Simulation summary

We ran a learned potential, quasi-harmonic to first order, on a structure that the potential relaxed and DFT didn't on TaWB2 (Amm2) and found that its αc (300 K, MLIP) is 4.8 ×10⁻⁶ K⁻¹.

When the (101) surface of TiW7 (P4/mmm) is calculated with DFT (r2SCAN), the E_surf is 3.74 J/m^2.

When ordered MgTe0.8S0.2 (Immm, no. 71) is calculated with diffusion Monte Carlo on cohesion (with LDA's fixed nodes), the diffusion Monte Carlo cohesive energy is 3.16 eV atom⁻¹.

When 8H-SiC is calculated with hybrid DFT (HSE06), the calculated lowest direct bandgap is 3.85 eV. In experiments on SiC (cubic, F-43m), the smallest direct gap is 6.0 eV (300 K).

We ran DFT (r2SCAN) on ordered CdGeAs0.5P1.5 (C2, no. 5) and found that its G is 37 GPa and its tensile modulus is 94 GPa.

When SrCaSi (Pnma, no. 62) (temperature: 900, doping: 20) is calculated with DFT (r2SCAN), the complexity factor (n-type, 10²⁰ carriers/cm³, 900 K) is 1.4, the n-type power factor anisotropy at 900 K (best-axis peak over worst-axis value at the same doping) is 1.7, the Fermi surface complexity factor at 900 K for a hole concentration of 10²⁰ cm⁻³ is 1.4, the ratio of the maximum p-type power factor along the best axis to the worst-axis power factor at the same carrier concentration and 900 K is 4.4 and the two-signed thermopower at 900 K is -16 μV K⁻¹.

When Al2(PO4)(OH)3 (C2/m, no. 12) is calculated with diffusion Monte Carlo on cohesion (with LDA's fixed nodes), the diffusion Monte Carlo cohesive energy is 5.25 eV atom⁻¹.

We ran the RPA on the bulk modulus (on r²SCAN's orbitals) on HgCd2Se2S (Cmc21) and found that its RPA bulk modulus is 53.6 GPa.